Simulation summary

When the decomposition of adsorbed Al(CH3CH(CH2)CH3)F2 to adsorbed AlF2 and CH3CH(CH2)CH3 on aluminum-terminated NiAl(100) is calculated with harmonic transition-state theory on r2SCAN+rVV10//rev-vdW-DF2 (remark: the same calculation in rev-vdW-DF2 missed its lab check on barriers), the log10 of the forward rate constant in s⁻¹ (200 °C) is 4.9, the log10 of the forward rate constant in s⁻¹ (300 °C) is 6.3, the log10 of the forward rate constant in s⁻¹ (400 °C) is 7.2, the log10 of the backward rate constant in s⁻¹ (300 °C, per site at unit coverages) is 6.8 and the log10 of the reaction probability per collision from the gas (300 °C) is 0.0.
When the reaction Mo(CH3)F5* → MoF5* + CH3* on Mo(111) is calculated with harmonic transition-state theory on optB88-vdW//rev-vdW-DF2 (remark: the same calculation in rev-vdW-DF2 missed its lab check on barriers; a lower path, on which other bonds change too, may exist; only an estimate, as no saddle converged), the log10 of the forward rate constant in s⁻¹ (200 °C) is 0.9, the log10 of the forward rate constant in s⁻¹ (300 °C) is 3.0, the log10 of the forward rate constant in s⁻¹ (400 °C) is 4.4 and the log10 of the backward rate constant in s⁻¹ (300 °C, per site at unit coverages) is -5.1.
When the reaction Ru(EtCp)(dmpd)* + O* → Ru(cyclo[C(CH2CH3)CCHCHCH])(dmpd)* + OH* on Ru(10-15) precovered with 5.9 O per nm² (1.69 nm² cell, dmpd: 2,4-dimethylpentadienyl) is calculated with harmonic transition-state theory on r2SCAN+rVV10//rev-vdW-DF2 (remark: the same calculation in rev-vdW-DF2 missed its lab check on clean surfaces' barriers; the layer rearranges into a higher form than its reference, and a lower one may exist; the barrier may be far too high, as the path may not begin at the reactant's lowest pose; the search may have missed a lower arrangement of the layer; may be too fast, as any rise to the separated fragments isn't counted), the log10 of the forward rate constant in s⁻¹ (200 °C, per site at unit coverages) is -2.9, the log10 of the forward rate constant in s⁻¹ (300 °C, per site at unit coverages) is -0.2 and the log10 of the forward rate constant in s⁻¹ (400 °C, per site at unit coverages) is 1.7.
When CCCC(CF3)O* → CCCC(CF2)O* + F* on θ-CuAl2(101) (Al/Cu-terminated) is calculated with harmonic transition-state theory on r2SCAN+rVV10//rev-vdW-DF2 (remark: the same calculation in rev-vdW-DF2 missed its lab check on barriers; the surface itself rearranges), the log10 of the forward rate constant in s⁻¹ (200 °C) is 7.9, the log10 of the forward rate constant in s⁻¹ (300 °C) is 8.7, the log10 of the forward rate constant in s⁻¹ (400 °C) is 9.4 and the log10 of the backward rate constant in s⁻¹ (300 °C, per site at unit coverages) is -1.7.
When SiHCH3(ads) → SiCH3(ads) + H(ads) on Ti5Si3(0001) with mixed Si/Ti termination is calculated with harmonic transition-state theory on rev-vdW-DF2 (remark: this method missed its lab check on barriers; the program warned about an electronic state; the barrier may be too low, as DFT didn't follow the whole path), the log10 of the forward rate constant in s⁻¹ (200 °C) is 10.8, the log10 of the forward rate constant in s⁻¹ (300 °C) is 11.4, the log10 of the forward rate constant in s⁻¹ (400 °C) is 11.8 and the log10 of the backward rate constant in s⁻¹ (300 °C, per site at unit coverages) is 3.9.
We ran harmonic transition-state theory on rev-vdW-DF2 on the elementary step AlH2* → AlH* + H* on D0₂₃-type ZrAl3(110) with Al termination (remark: this method missed its lab check on barriers) and found that its log10 of the forward rate constant in s⁻¹ (200 °C) is 11.1, its log10 of the forward rate constant in s⁻¹ (300 °C) is 11.6, its log10 of the forward rate constant in s⁻¹ (400 °C) is 11.9 and its log10 of the backward rate constant in s⁻¹ (300 °C, per site at unit coverages) is 11.4.
When the reaction Si2Cl6* → 2 SiCl3* on Si-terminated tetragonal MoSi2(112) precovered with 3.0 (Cp) per nm² (surface cell area 1.65 nm²) is calculated with harmonic transition-state theory on r2SCAN+rVV10//rev-vdW-DF2 (remark: the same calculation in rev-vdW-DF2 missed its lab check on clean surfaces' barriers; the surface itself rearranges; the layer rearranges into a higher form than its reference, and a lower one may exist; the search may have missed a lower arrangement of the layer; DFT didn't follow the whole path; may be too fast, as any rise to the separated fragments isn't counted; further bonds break past the saddle), the log10 of the forward rate constant in s⁻¹ (200 °C) is -13.2, the log10 of the forward rate constant in s⁻¹ (300 °C) is -8.8, the log10 of the forward rate constant in s⁻¹ (400 °C) is -5.7 and the log10 of the reaction probability per collision from the gas (300 °C, if the layer doesn't block it) is -20.6.
We ran harmonic transition-state theory on rev-vdW-DF2 on the splitting of surface-bound SiCl4 into adsorbed SiCl3 and one chlorine adatom on the silicon-terminated (110) face of Mo3Si precovered with 16.3 oxygen atoms per square nanometer (surface cell area 1.35 nm²) (remark: this method missed its lab check on clean surfaces' barriers; the surface itself rearranges; the layer rearranges into a lower form than its reference; the barrier may be too high, as the path starts above the reactants' lowest state; counts from the reactant's rearranged layer; the top may be too high, as its layer is in a higher form than the reactant's; the search may have missed a lower arrangement of the layer; may include a further rebuilding of the surface; the barrier may be too low, as DFT didn't follow the whole path; a lower path may have been missed; may be too fast, as any rise to the separated fragments isn't counted) and found that its log10 of the forward rate constant in s⁻¹ (200 °C) is -3.5, its log10 of the forward rate constant in s⁻¹ (300 °C) is -0.6 and its log10 of the forward rate constant in s⁻¹ (400 °C) is 1.4.
When the reaction SiH4* → SiH3* + H* on Rh(111) precovered with 1.3 hfac per nm² (1.57 nm² cell, hfac: hexafluoroacetylacetonate) is calculated with harmonic transition-state theory on r2SCAN+rVV10//rev-vdW-DF2 (remark: the same calculation in rev-vdW-DF2 missed its lab check on clean surfaces' barriers; an adsorbed state may be short-lived; only a state on top of the layer, and a chemisorbed one may have been missed; it may split as it lands; no saddle, as the path falls straight to the products; the slab's lower magnetic state isn't used; further bonds break past the saddle), the log10 of the forward rate constant in s⁻¹ (200 °C) is 12.6, the log10 of the forward rate constant in s⁻¹ (300 °C) is 12.6 and the log10 of the forward rate constant in s⁻¹ (400 °C) is 12.6.
We ran harmonic transition-state theory on RPBE//rev-vdW-DF2 on the reaction Pt(CH3)2(CO)2* → Pt(CH3)(CO)2* + CH3* on Si-terminated PtSi(011) (axes b < a < c) precovered with 5.7 I per nm² (surface cell area 1.58 nm²) (remark: the surface itself rearranges; the layer rearranges into a higher form than its reference, and a lower one may exist; may be too fast, as any rise to the separated fragments isn't counted; the reactant is unbound in this method, so this means little) and found that its log10 of the forward rate constant in s⁻¹ (200 °C) is -24.6, its log10 of the forward rate constant in s⁻¹ (300 °C) is -18.3 and its log10 of the forward rate constant in s⁻¹ (400 °C) is -13.9.
When the reaction SiH3CH3* → SiH2CH3* + H* on Ni/Si-terminated NiSi(111) precovered with 5.2 CH3 per nm² (1.16 nm² cell) is calculated with harmonic transition-state theory on r2SCAN+rVV10//rev-vdW-DF2 (remark: the same calculation in rev-vdW-DF2 missed its lab check on clean surfaces' barriers; DFT didn't follow the whole path), the log10 of the forward rate constant in s⁻¹ (200 °C) is 6.1, the log10 of the forward rate constant in s⁻¹ (300 °C) is 6.8, the log10 of the forward rate constant in s⁻¹ (400 °C) is 7.3 and the log10 of the backward rate constant in s⁻¹ (300 °C, per site at unit coverages) is 6.8.
When Al(N(CH3)2)2(Cp)* → Al(N(CH3)2)2* + (Cp)* on the Al/Rh-terminated RhAl(110) surface is calculated with harmonic transition-state theory on r2SCAN+rVV10//rev-vdW-DF2 (remark: the same calculation in rev-vdW-DF2 missed its lab check on barriers; an adsorbate's ring lies on the surface, and has nearly left its metal; an earlier saddle may be higher), the log10 of the forward rate constant in s⁻¹ (200 °C) is 12.8, the log10 of the forward rate constant in s⁻¹ (300 °C) is 13.1 and the log10 of the forward rate constant in s⁻¹ (400 °C) is 13.1.
We ran harmonic transition-state theory on rev-vdW-DF2 on the reaction Hf(CH2)(CH3)Cp2* → Hf(CH3)Cp2* + CH2* on Hf/N-terminated HfN(100) (remark: this method missed its lab check on barriers) and found that its log10 of the forward rate constant in s⁻¹ (200 °C) is -0.8, its log10 of the forward rate constant in s⁻¹ (300 °C) is 1.4, its log10 of the forward rate constant in s⁻¹ (400 °C) is 2.9 and its log10 of the backward rate constant in s⁻¹ (300 °C, per site at unit coverages) is 5.1.
We ran harmonic transition-state theory on optB88-vdW//rev-vdW-DF2 on the reaction CoCp(CO)* → Co(Cp)* + CO* on Co(0001) (remark: the same calculation in rev-vdW-DF2 missed its lab check on barriers) and found that its log10 of the forward rate constant in s⁻¹ (200 °C) is 9.8, its log10 of the forward rate constant in s⁻¹ (300 °C) is 10.4, its log10 of the forward rate constant in s⁻¹ (400 °C) is 10.8 and its log10 of the backward rate constant in s⁻¹ (300 °C, per site at unit coverages) is 10.5.
We ran harmonic transition-state theory on RPBE//rev-vdW-DF2 on dissociation of adsorbed cyclo[C(CH2CH2)CHCHCHCH] into cyclo[C(CH2CH)CHCHCHCH]* and H* on Ir(100) and found that its log10 of the forward rate constant in s⁻¹ (200 °C) is 11.7, its log10 of the forward rate constant in s⁻¹ (300 °C) is 11.9, its log10 of the forward rate constant in s⁻¹ (400 °C) is 12.1 and its log10 of the backward rate constant in s⁻¹ (300 °C, per site at unit coverages) is 7.3.
We ran harmonic transition-state theory on optB88-vdW//rev-vdW-DF2 on the reaction Ti(N(CH3)2)2Cl2* + H* → Ti(N(CH3)2)2Cl* + HCl* on Al-terminated γ-TiAl(110) precovered with 6.6 H per nm² (surface cell area 1.37 nm²) (remark: the same calculation in rev-vdW-DF2 missed its lab check on clean surfaces' barriers; the layer rearranges into a lower form than its reference; the layer has a lower arrangement that the search missed; only an estimate, as no saddle converged; may be too fast, as any rise to the separated fragments isn't counted) and found that its log10 of the forward rate constant in s⁻¹ (200 °C, per site at unit coverages) is -7.9, its log10 of the forward rate constant in s⁻¹ (300 °C, per site at unit coverages) is -4.1 and its log10 of the forward rate constant in s⁻¹ (400 °C, per site at unit coverages) is -1.4.
We ran harmonic transition-state theory on rev-vdW-DF2 on the reaction Hf(CH3)2Cp2* → Hf(CH3)Cp2* + CH3* on Si-terminated HfSi(210) (axes b < c < a) (remark: this method missed its lab check on barriers; the barrier may be too low, as DFT didn't follow the whole path) and found that its log10 of the forward rate constant in s⁻¹ (200 °C) is 4.3, its log10 of the forward rate constant in s⁻¹ (300 °C) is 5.6, its log10 of the forward rate constant in s⁻¹ (400 °C) is 6.5, its log10 of the backward rate constant in s⁻¹ (300 °C, per site at unit coverages) is 3.0 and its log10 of the reaction probability per collision from the gas (300 °C) is -1.7.
When the reaction Si2H6* + F* → SiH3SiH2* + HF* on Si-terminated IrSi(011) (axes b < a < c) precovered with 5.1 F per nm² (1.57 nm² cell) is calculated with harmonic transition-state theory on r2SCAN+rVV10//rev-vdW-DF2 (remark: the same calculation in rev-vdW-DF2 missed its lab check on clean surfaces' barriers; an adsorbed state may be short-lived; it may split as it lands; the surface itself rearranges; the layer rearranges into a higher form than its reference, and a lower one may exist; the barrier may be too high, as the path starts above the reactants' lowest state; the saddle has no imaginary mode on a rigid slab; DFT didn't follow the whole path), the log10 of the forward rate constant in s⁻¹ (200 °C, per site at unit coverages) is 5.7, the log10 of the forward rate constant in s⁻¹ (300 °C, per site at unit coverages) is 6.9 and the log10 of the forward rate constant in s⁻¹ (400 °C, per site at unit coverages) is 7.8.
We ran harmonic transition-state theory on optB88-vdW//rev-vdW-DF2 on the reaction Co(iPr-amd)2* → Co(CH3CH(CH2)NC(CH3)NCH(CH3)CH3)(iPr-amd)* + H* on Co/Si-terminated CoSi(100) precovered with 10.2 H per nm² (1.56 nm² cell, iPr-amd: N,N'-diisopropylacetamidinate) (remark: the same calculation in rev-vdW-DF2 missed its lab check on clean surfaces' barriers; close to its periodic image, so may depend on the cell's size; may be too fast, as any rise to the separated fragments isn't counted) and found that its log10 of the forward rate constant in s⁻¹ (200 °C) is 3.7, its log10 of the forward rate constant in s⁻¹ (300 °C) is 5.2 and its log10 of the forward rate constant in s⁻¹ (400 °C) is 6.3.
When the reaction Sc(Me-amd)Cp2* → Sc(cyclo[CCHCHCHCH])(Me-amd)(Cp)* + H* on Al/Sc-terminated Al3Sc(111) precovered with 15.3 Al per nm² (2.03 nm² cell, Me-amd: N,N'-dimethylacetamidinate) is calculated with harmonic transition-state theory on rev-vdW-DF2 (remark: this method missed its lab check on clean surfaces' barriers; the surface itself rearranges; the layer rearranges into a higher form than its reference, and a lower one may exist; the barrier may be too low, as DFT didn't follow the whole path; only an estimate, as no saddle converged; may be too fast, as any rise to the separated fragments isn't counted), the log10 of the forward rate constant in s⁻¹ (200 °C) is 5.1, the log10 of the forward rate constant in s⁻¹ (300 °C) is 6.1, the log10 of the forward rate constant in s⁻¹ (400 °C) is 6.9 and the log10 of the reaction probability per collision from the gas (300 °C) is -4.2.
We ran harmonic transition-state theory on rev-vdW-DF2 on CH2NH2* → CHNH2* + H* on Al/Cu-terminated η2-CuAl(001) (axes b < c < a) (remark: this method missed its lab check on barriers; a much lower path may exist) and found that its log10 of the forward rate constant in s⁻¹ (200 °C) is -2.9, its log10 of the forward rate constant in s⁻¹ (300 °C) is 0.1, its log10 of the forward rate constant in s⁻¹ (400 °C) is 2.2 and its log10 of the backward rate constant in s⁻¹ (300 °C, per site at unit coverages) is 6.3.
When Al(CH3)2* + WCl6* → Al(CH3)2Cl* + WCl5* on W(110) is calculated with harmonic transition-state theory on optB88-vdW//rev-vdW-DF2 (remark: the same calculation in rev-vdW-DF2 missed its lab check on barriers; no saddle was found on the path; further bonds break past the saddle), the log10 of the forward rate constant in s⁻¹ (200 °C, per site at unit coverages) is 13.0, the log10 of the forward rate constant in s⁻¹ (300 °C, per site at unit coverages) is 13.1, the log10 of the forward rate constant in s⁻¹ (400 °C, per site at unit coverages) is 13.1 and the log10 of the backward rate constant in s⁻¹ (300 °C, per site at unit coverages) is -16.3.
When the reaction cyclo[CH2CH2CH2CH2CH2CH2CH2CH2]* → cyclo[CH2CH2CH2CH2CH2CH2CH2CH]* + H* on Pt(111) is calculated with harmonic transition-state theory on rev-vdW-DF2 (remark: this method missed its lab check on barriers), the log10 of the forward rate constant in s⁻¹ (200 °C) is 6.2, the log10 of the forward rate constant in s⁻¹ (300 °C) is 7.3, the log10 of the forward rate constant in s⁻¹ (400 °C) is 8.1, the log10 of the backward rate constant in s⁻¹ (300 °C, per site at unit coverages) is 6.3 and the log10 of the reaction probability per collision from the gas (300 °C) is -1.9.
When the reaction MoH2Cp2* + H* → MoHCp2* + H2* on Mo/N-terminated β-Mo2N(001) is calculated with harmonic transition-state theory on optB88-vdW//rev-vdW-DF2 (remark: the same calculation in rev-vdW-DF2 missed its lab check on barriers; an adsorbate's ring lies on the surface, and has nearly left its metal; only an estimate, as no saddle converged), the log10 of the forward rate constant in s⁻¹ (200 °C, per site at unit coverages) is -12.4, the log10 of the forward rate constant in s⁻¹ (300 °C, per site at unit coverages) is -7.9, the log10 of the forward rate constant in s⁻¹ (400 °C, per site at unit coverages) is -4.8 and the log10 of the backward rate constant in s⁻¹ (300 °C, per site at unit coverages) is -3.1.
When the SiH4* → SiH3* + H* step on Si-terminated CoSi2(111) at an N,N'-diisopropylacetamidinate (iPr-amd) precoverage of 1.3 nm⁻² (1.49 nm² cell, iPr-amd: N,N'-diisopropylacetamidinate) is calculated with harmonic transition-state theory on r2SCAN+rVV10//rev-vdW-DF2 (remark: the same calculation in rev-vdW-DF2 missed its lab check on clean surfaces' barriers), the log10 of the forward rate constant in s⁻¹ (200 °C) is 7.7, the log10 of the forward rate constant in s⁻¹ (300 °C) is 8.4, the log10 of the forward rate constant in s⁻¹ (400 °C) is 8.8, the log10 of the backward rate constant in s⁻¹ (300 °C, per site at unit coverages) is -0.4 and the log10 of the reaction probability per collision from the gas (300 °C, if the layer doesn't block it) is -3.6.
We ran harmonic transition-state theory on rev-vdW-DF2 on SiH2I2(ads) → SiHI2(ads) + H(ads) on Ni-terminated δ-Ni2Si(100) (axes b < a < c), Cl-precovered at 5.7 nm⁻² (surface cell area 1.05 nm²) (remark: this method missed its lab check on clean surfaces' barriers; an adsorbed state may be short-lived; it may split as it lands) and found that its log10 of the forward rate constant in s⁻¹ (200 °C) is 12.0, its log10 of the forward rate constant in s⁻¹ (300 °C) is 12.1 and its log10 of the forward rate constant in s⁻¹ (400 °C) is 12.2.
When the reaction ScI* + H* → Sc* + HI* on Sc/Si-terminated ScSi(010) (axes c < a < b) is calculated with harmonic transition-state theory on r2SCAN+rVV10//rev-vdW-DF2 (remark: the same calculation in rev-vdW-DF2 missed its lab check on barriers; a lower minimum lies just before the saddle; the saddle is mainly another motion than the bond's breaking), the log10 of the forward rate constant in s⁻¹ (200 °C, per site at unit coverages) is -20.2, the log10 of the forward rate constant in s⁻¹ (300 °C, per site at unit coverages) is -14.3 and the log10 of the forward rate constant in s⁻¹ (400 °C, per site at unit coverages) is -10.1.
We ran harmonic transition-state theory on optB88-vdW//rev-vdW-DF2 on the reaction Ru(acac)* + H* → Ru* + Hacac* on Al/Ru-terminated RuAl(110) (Hacac: acetylacetone (enol), acac: acetylacetonate) (remark: the same calculation in rev-vdW-DF2 missed its lab check on barriers; the saddle is only one stage's, and another may be higher; a much lower path may exist; DFT didn't follow the whole path) and found that its log10 of the forward rate constant in s⁻¹ (200 °C, per site at unit coverages) is -8.3, its log10 of the forward rate constant in s⁻¹ (300 °C, per site at unit coverages) is -4.6, its log10 of the forward rate constant in s⁻¹ (400 °C, per site at unit coverages) is -2.0 and its log10 of the backward rate constant in s⁻¹ (300 °C, per site at unit coverages) is 3.6.
When bond scission in Al(C2H5)3* to give Al(C2H5)2* and C2H5* on Al-terminated Al3Ti(110) with a pre-existing Br adlayer of 7.1 atoms per nm² (surface cell area 1.4 nm²) is calculated with harmonic transition-state theory on optB88-vdW//rev-vdW-DF2 (remark: the same calculation in rev-vdW-DF2 missed its lab check on clean surfaces' barriers; the surface itself rearranges; the layer has a lower arrangement that the search missed; the search may have missed a lower arrangement of the layer; may include a further rebuilding of the surface; only an estimate, as no saddle converged; may be too fast, as any rise to the separated fragments isn't counted), the log10 of the forward rate constant in s⁻¹ (200 °C) is -4.9, the log10 of the forward rate constant in s⁻¹ (300 °C) is -2.1 and the log10 of the forward rate constant in s⁻¹ (400 °C) is -0.2.